Computed values

Crystal; System; Method; Remark; Result
Si–Si bond rupture in aqueous medium with HF as the etching species (silicon represented by the cluster Si(SiH₃)₂(OH)–SiH₃); with 4 extra explicit water molecules and 1 M etchant, via an associative route; ωB97M-V/C-PCM//B3LYP-D4; this method missed its lab check; Gibbs energy of the product complex relative to the separated reactants (25 °C) -80.9 kJ/mol
reaction between an adsorbed hydrogen atom and adsorbed Ru(CH₃CH(CH₂)CH₃)F₄ yielding surface-bound RuF₄ and CH₃CH(CH₃)CH₃ on the aluminum-terminated RuAl(100) surface; -; optB88-vdW//rev-vdW-DF2; this method puts whole depositions too far uphill; reaction energy (each species adsorbed separately) -0.35 eV
surface dissociation step HN(CH₃)₂* + * → N(CH₃)₂* + H* on Al/Co-terminated CoAl(110); -; optB88-vdW//rev-vdW-DF2; not checked against measurements; reaction energy (each species adsorbed separately) -0.29 eV
amorphous Al2O3 with 7.2 F per nm²; F atom (bonded to Al of the surface) of intact adsorbed NF3, coverage 0.90 per nm²; r2SCAN ΔSCF on r2SCAN+rVV10 geometries; "not checked against measurements; one small patch, and a learned potential made the glass; the surface is metastable, as it has a lower form; partly dissociated, with a bond stretched by over 18%; at best metastable, as a reacted form is lower; less sure, as electrons probably drifted into a level that the hole pulls down"; "core-level F 1s binding-energy shift (relative to F bonded to N in gaseous NF3) -2.00 eV; final-state (screening) part of the F 1s shift (relative to F bonded to N in gaseous NF3) -2.48 eV"
atomic H adsorbed on Si-terminated PtSi(011) (axes b < a < c); -; optB88-vdW//rev-vdW-DF2; the same calculation in rev-vdW-DF2 missed its lab check; formation energy (against H2(g)) -0.64 eV
gaseous NiCl2(AsH3); name: (arsine)dichloronickel; B2GP-PLYP-D3(BJ)//ωB97X-D3(BJ); "not checked against measurements; spin-contaminated"; adiabatic ionization energy 9.40 eV
gas-phase reaction BiCl2(SMe) → BiCl2 + SMe; -; ωB97M(2)//PBE0-D3(BJ); not checked against measurements; bond dissociation enthalpy at 298 K 217.3 kJ/mol
HNMe2 adsorbed on GaN(0001), with OH on three in four of the top Ga atoms and H2O on the rest; adsorbed without dissociation, 0.95/nm²; r2SCAN+rVV10; "the slab has an unscreened polarization field; the surface is metastable, as it has a lower form; at best metastable, as a reacted form is lower in r2SCAN+rVV10"; "deformation energy of the surface 0.16 eV; deformation energy of the adsorbate 0.01 eV; interaction energy of the deformed adsorbate and surface -0.90 eV; nonlocal dispersion term of the adsorption energy -0.23 eV"
hexagonal SiC (4H, P6₃mc) with 1.0×10²¹ Al atoms/cm³ occupying 2.08% of the Si positions; r2SCAN cell dimensions of the dopant-free crystal, periodic neutral dopants, h site 4-fold coordinated by C, local point group 3m, spin-orbit effects excluded; DFT (r2SCAN); "not checked against measurements; another form is close in energy, and other methods may prefer it"; "Fermi level below the valence band edge 0.146 eV; Fermi level below the conduction band edge 2.745 eV"
aqueous [VCl(OH)3(H2O)]⁻; trigonal bipyramidal, triplet; B3LYP-D4/C-PCM with no outer waters; -; "bond length from V to Cl 2.445 Å; bond length from V to hydroxide 1.887 Å; bond length from V to water 2.182 Å"
hydroxylated ZrO₂(-111) in the monoclinic phase, with 4.5 bridging OH/nm²; "H2O adsorbed on a full inhibitor layer of bis(dimethylamino)dimethylsilane (bound by SiMe2(NMe2)2 + H* → SiC4H12N* + C2H7N; 2.3 per nm²), 1.33 nm² supercell"; transition-state theory on r2SCAN+rVV10; this method missed its lab check on layers' densities and losses; "Arrhenius activation energy of molecular desorption (250 °C) 0.95 eV; log10 of the prefactor of molecular desorption in s⁻¹ (250 °C) 16.6; log10 of the rate constant of molecular desorption in s⁻¹ (150 °C) 5.3; log10 of the rate constant of molecular desorption in s⁻¹ (250 °C) 7.5; log10 of the rate constant of molecular desorption in s⁻¹ (350 °C) 8.9; log10 of the rate constant of molecular desorption in s⁻¹ (450 °C) 10.0"
amorphous Ta₂O₅ surface with an OH density of 4.7 nm⁻²; "reaction [C5H7O2]* + Ru(tmm)(CO)3 → [C5H7O2]Ru(tmm)(CO)2* + CO (Ru(tmm)(CO)3 = tricarbonyl(trimethylenemethane)ruthenium) at a full inhibitor layer of acetylacetone (enol) (bound by Hacac + OH* → C5H7O2* + H2O; 3.1 per nm²), less one molecule per cell,, 1.27 nm² supercell, gas pressure 10 Pa"; transition-state theory on ωB97M-V//r2SCAN+rVV10; "not checked against measurements; one patch of a glass that a learned potential made; the slab has a lower form; with estimated vibrations"; "log10 of the net rate per site in s⁻¹, ignoring competing reactions (150 °C) -9.4; log10 of the net rate per site in s⁻¹, ignoring competing reactions (250 °C) -7.6; log10 of the net rate per site in s⁻¹, ignoring competing reactions (350 °C) -6.3"